Simulation summary

RPBE on rescaled r2SCAN geometries predicts that an unsupported nanowire of diameter 0.92 nm with its axis along [100], made of cubic scandium trialuminide in Pm$\bar{3}$m (16 atoms per repeat, as Al12Sc4) (remark: this method missed its lab check on elements' work functions) has a work function of 3.66 eV.
rev-vdW-DF2 gives an adlayer of Cp on Si-terminated ZrSi2(021) (axes c < a < b) (0.92 nm² cell) an electron work function at a surface coverage of 1.1 nm⁻² of 4.43 eV, an average Bader charge per adsorbate at a coverage of 1.1 nm⁻² of -0.63 e, an electron work function at a surface coverage of 2.2 nm⁻² of 4.06 eV, an average Bader charge per adsorbate at a coverage of 2.2 nm⁻² of -0.63 e, an electron work function at a surface coverage of 3.3 nm⁻² of 4.21 eV and an average Bader charge per adsorbate at a coverage of 3.3 nm⁻² of -0.61 e.
rev-vdW-DF2 predicts that CH$_{3}$C adlayer on the Pt(111) surface (1.29 nm² cell) has an electron work function at a surface coverage of 9.3 nm⁻² of 3.21 eV, an average Bader charge per adsorbate at a coverage of 9.3 nm⁻² of -0.17 e, an electron work function at a surface coverage of 10.1 nm⁻² of 3.09 eV, an average Bader charge per adsorbate at a coverage of 10.1 nm⁻² of -0.17 e, an electron work function at a surface coverage of 10.9 nm⁻² of 2.99 eV and an average Bader charge per adsorbate at a coverage of 10.9 nm⁻² of -0.18 e.
r2SCAN+rVV10 gives one Cu adatom on Stone-Wales-defective free-standing graphene (where it lands, in a periodic sheet of 72 atoms) a work function on the side with the atom of 4.29 eV.
RPBE on rescaled r2SCAN geometries predicts that a freestanding 1.07 nm thick membrane with (0001) surface orientation, made of hexagonal ruthenium in P6$_{3}$/mmc (5 atomic layers, with 7.9 F atoms/nm² adsorbed in an ordered layer on the top face) (remark: this method missed its lab check on elements' work functions) has a work function Φ averaged over both faces of 5.47 eV.
PBEsol on rescaled r2SCAN geometries gives a freestanding 0.71 nm thick membrane with (100) surface orientation, made of cubic cobalt disilicide in Fm$\bar{3}$m (5 atomic layers, both faces Si-terminated, with 7.1 Cl atoms/nm² adsorbed in an ordered layer on the top face) (remark: this method missed its lab check on elements' work functions) a work function Φ averaged over both faces of 5.09 eV.
RPBE on rescaled r2SCAN geometries predicts that a free-standing 0.64 nm thick (001) film of TiSi2 in Fddd (with a the shortest axis and c the longest, 3 atomic layers, with 5.1 Cl atoms/nm² adsorbed in an ordered layer on the top face) (remark: this method missed its lab check on elements' work functions) has a work function Φ averaged over both faces of 4.67 eV.
RPBE on rescaled r2SCAN geometries predicts that a free-standing 1.01 nm diameter [100] nanowire of Mo in Im-3m (16 atoms per repeat) (remark: this method missed its lab check on elements' work functions) has a work function of 3.88 eV.
rev-vdW-DF2 predicts that I adlayer on the mixed Al/Ir-terminated IrAl(110) surface (1.02 nm² cell) has an electron work function at a surface coverage of 1.0 nm⁻² of 4.98 eV, an average Bader charge per adsorbate at a coverage of 1.0 nm⁻² of -0.21 e, an electron work function at a surface coverage of 2.0 nm⁻² of 4.85 eV, an average Bader charge per adsorbate at a coverage of 2.0 nm⁻² of -0.24 e, an electron work function at a surface coverage of 2.9 nm⁻² of 4.66 eV and an average Bader charge per adsorbate at a coverage of 2.9 nm⁻² of -0.24 e.
DFT-PBEsol predicts that an unsupported nanowire of diameter 0.56 nm with its axis along [10$\bar{1}$0], made of hexagonal cobalt in P6$_{3}$/mmc (10 atoms per repeat) (remark: this method missed its lab check on elements' work functions) has a work function of 4.29 eV.
rev-vdW-DF2 predicts that a MeCp adlayer on the Ir(111) surface (1.61 nm² cell) has an electron work function at a surface coverage of 0.6 nm⁻² of 4.93 eV, an average Bader charge per adsorbate at a coverage of 0.6 nm⁻² of -0.04 e, an electron work function at a surface coverage of 1.2 nm⁻² of 4.43 eV, an average Bader charge per adsorbate at a coverage of 1.2 nm⁻² of -0.12 e, an electron work function at a surface coverage of 1.9 nm⁻² of 4.01 eV and an average Bader charge per adsorbate at a coverage of 1.9 nm⁻² of -0.17 e.
rev-vdW-DF2 predicts that an adlayer of NH2 on Al-terminated θ-CuAl2(001) (1.46 nm² cell) (remark: the surface itself rearranges) has an electron work function at a surface coverage of 8.2 nm⁻² of 2.15 eV, an average Bader charge per adsorbate at a coverage of 8.2 nm⁻² of -0.92 e and an electron work function at a surface coverage of 10.9 nm⁻² of 2.25 eV.
r2SCAN+rVV10 gives pseudomorphic titanium on a single layer of WSe$_{2}$ (2 monolayers) a work function Φ of 3.75 eV, a shortest adlayer–Se(substrate) interatomic distance, first adlayer of 2.58 Å, a Bader partial charge per atom in the first layer of 0.43 e, a magnitude of the Hirshfeld spin moment per top-layer atom of 1.33 Bohr magnetons and a top-layer d-band center, ε$_{d}$ − E$_{F}$ of 1.27 eV.
RPBE//r2SCAN+rVV10 gives initially bare cubic TaN(100), after replacing 7.8 N per nm² by 3 F each (0.77 nm² cell) (remark: a rebuilt layer, which a real surface needn't reach; r2SCAN+rVV10's magnetism here may be an artefact; the slab may be too thin; the starting surface has a lower form) a work function Φ of 5.14 eV and a ΔΦ relative to the unmodified surface of 2.20 eV.
r2SCAN+rVV10 gives initially bare Al(110), after adsorbing 6.7 H per nm² (0.90 nm² cell) (remark: a rebuilt layer, which a real surface needn't reach; this method missed its lab check on level shifts) a work function Φ of 4.63 eV and a ΔΦ relative to the unmodified surface of 0.46 eV.
rev-vdW-DF2 predicts that an adlayer of OH on Ni-terminated δ-Ni2Si(100) (axes b < a < c) (1.05 nm² cell) (remark: the surface itself rearranges) has an electron work function at a surface coverage of 13.4 nm⁻² of 4.59 eV and an average Bader charge per adsorbate at a coverage of 13.4 nm⁻² of -0.69 e.
rev-vdW-DF2 predicts that an adlayer of NH on Al-terminated γ-TiAl(110) (1.37 nm² cell) (remark: the surface itself rearranges; may be far too high, as forms that rebuild the surface were set aside) has an electron work function at a surface coverage of 15.3 nm⁻² of 3.63 eV.
rev-vdW-DF2 gives an adlayer of atomic O on Si-terminated TaSi2(10-12) (1.53 nm² cell) an electron work function at a surface coverage of 0.7 nm⁻² of 4.91 eV, an average Bader charge per adsorbate at a coverage of 0.7 nm⁻² of -1.42 e, an electron work function at a surface coverage of 2.0 nm⁻² of 4.80 eV and an average Bader charge per adsorbate at a coverage of 2.0 nm⁻² of -1.43 e.
rev-vdW-DF2 predicts that Cl adlayer on the mixed Al/Ru-terminated RuAl(110) surface (1.01 nm² cell) has an electron work function at a surface coverage of 10.9 nm⁻² of 5.21 eV, an average Bader charge per adsorbate at a coverage of 10.9 nm⁻² of -0.57 e, an electron work function at a surface coverage of 11.8 nm⁻² of 5.45 eV and an average Bader charge per adsorbate at a coverage of 11.8 nm⁻² of -0.53 e.
rev-vdW-DF2 predicts that a layer of adsorbed NH$_{2}$ on Si-terminated hexagonal MoSi$_{2}$(10$\bar{1}$1) (1.07 nm² cell) has an electron work function at a surface coverage of 0.9 nm⁻² of 4.57 eV, an average Bader charge per adsorbate at a coverage of 0.9 nm⁻² of -0.68 e, an electron work function at a surface coverage of 3.7 nm⁻² of 3.53 eV and an average Bader charge per adsorbate at a coverage of 3.7 nm⁻² of -0.71 e.
r2SCAN+rVV10 gives an inhibitor layer of (dimethylamino)trimethylsilane (bound by SiMe3(NMe2) → SiC5H14N* + ½ H2) on pristine (100) surface of TiN (1.78 nm² cell, 0.6 molecules per nm²) (remark: its electronic state is in doubt; this layer may not form) a work function Φ of 2.75 eV.
DFT-r2SCAN predicts that a freestanding 1.29 nm thick membrane with (100) surface orientation, made of cubic nickel monoaluminide in Pm$\bar{3}$m (9 atomic layers, both faces Al-terminated) (remark: this method missed its lab check on elements' work functions) has a work function of 3.90 eV.
r2SCAN on rescaled PBEsol geometries gives a free-standing 1.31 nm diameter [110] nanowire of CoAl in Pm-3m (48 atoms per repeat, as Al24Co24) (remark: this method missed its lab check on elements' work functions) a work function of 4.29 eV.
r2SCAN+rVV10 gives a pseudomorphic Ir film on Cu(110) (3 monolayers) a work function Φ of 5.42 eV, a shortest adlayer–Cu(substrate) interatomic distance, first adlayer of 2.59 Å, a Bader partial charge per atom in the first layer of -0.23 e, a magnitude of the Hirshfeld spin moment per top-layer atom of 0.00 Bohr magnetons and a top-layer d-band center, ε$_{d}$ − E$_{F}$ of -2.32 eV.
rev-vdW-DF2 gives an adlayer of CN on Co/Si-terminated CoSi(100) (1.17 nm² cell) (remark: the surface itself rearranges; at best metastable in rev-vdW-DF2) an electron work function at a surface coverage of 12.8 nm⁻² of 8.61 eV and an average Bader charge per adsorbate at a coverage of 12.8 nm⁻² of -0.90 e.
RPBE on rescaled r2SCAN geometries predicts that a freestanding 4.98 nm thick membrane with (111) surface orientation, made of cubic silver in Fm$\bar{3}$m (21 atomic layers) (remark: this method missed its lab check on elements' work functions) has a work function of 4.16 eV.
rev-vdW-DF2 predicts that Cl adlayer on the mixed Al/Rh-terminated RhAl(110) surface (1.01 nm² cell) has an electron work function at a surface coverage of 5.9 nm⁻² of 5.65 eV, an average Bader charge per adsorbate at a coverage of 5.9 nm⁻² of -0.66 e, an electron work function at a surface coverage of 6.9 nm⁻² of 5.66 eV, an average Bader charge per adsorbate at a coverage of 6.9 nm⁻² of -0.66 e, an electron work function at a surface coverage of 7.9 nm⁻² of 5.77 eV and an average Bader charge per adsorbate at a coverage of 7.9 nm⁻² of -0.66 e.
rev-vdW-DF2 predicts that tungsten (110) substrate carrying an adsorbed layer of atomic aluminum (1.14 nm² cell) (remark: lies above a mixture of thinner and denser layers in rev-vdW-DF2) has an electron work function at a surface coverage of 3.5 nm⁻² of 4.64 eV, an average Bader charge per adsorbate at a coverage of 3.5 nm⁻² of 0.52 e, an electron work function at a surface coverage of 5.3 nm⁻² of 4.58 eV, an average Bader charge per adsorbate at a coverage of 5.3 nm⁻² of 0.46 e, an electron work function at a surface coverage of 7.0 nm⁻² of 4.58 eV and an average Bader charge per adsorbate at a coverage of 7.0 nm⁻² of 0.42 e.
rev-vdW-DF2 gives an adlayer of NH on the Si-terminated (110) surface of Mo$_{3}$Si (1.35 nm² cell) (remark: the surface itself rearranges) an electron work function at a surface coverage of 14.8 nm⁻² of 3.73 eV, an average Bader charge per adsorbate at a coverage of 14.8 nm⁻² of -1.25 e, an electron work function at a surface coverage of 15.5 nm⁻² of 3.81 eV, an average Bader charge per adsorbate at a coverage of 15.5 nm⁻² of -1.24 e, an electron work function at a surface coverage of 16.3 nm⁻² of 4.41 eV and an average Bader charge per adsorbate at a coverage of 16.3 nm⁻² of -1.22 e.
r2SCAN+rVV10 gives pseudomorphic Au on Rh(110) (3 monolayers) (remark: the slab's magnetism may be an artefact) a work function Φ of 5.16 eV, a shortest adlayer–Rh(substrate) interatomic distance, first adlayer of 2.79 Å, a Bader partial charge per atom in the first layer of -0.11 e, a magnitude of the Hirshfeld spin moment per top-layer atom of 0.00 Bohr magnetons and a top-layer d-band center, ε$_{d}$ − E$_{F}$ of -3.47 eV.
rev-vdW-DF2 predicts that an adlayer of atomic Al on Rh(111) (1.01 nm² cell) (remark: lies above a mixture of thinner and denser layers in rev-vdW-DF2) has an electron work function at a surface coverage of 4.0 nm⁻² of 4.54 eV, an average Bader charge per adsorbate at a coverage of 4.0 nm⁻² of 1.10 e, an electron work function at a surface coverage of 6.0 nm⁻² of 4.50 eV and an average Bader charge per adsorbate at a coverage of 6.0 nm⁻² of 1.07 e.
rev-vdW-DF2 predicts that adsorbed layer of C atoms on Si-terminated NiSi$_{2}$(111) (1.15 nm² cell) (remark: the surface itself rearranges) has an electron work function at a surface coverage of 8.7 nm⁻² of 4.78 eV, an average Bader charge per adsorbate at a coverage of 8.7 nm⁻² of -2.22 e, an electron work function at a surface coverage of 9.5 nm⁻² of 4.40 eV, an average Bader charge per adsorbate at a coverage of 9.5 nm⁻² of -2.28 e, an electron work function at a surface coverage of 10.4 nm⁻² of 4.54 eV and an average Bader charge per adsorbate at a coverage of 10.4 nm⁻² of -2.19 e.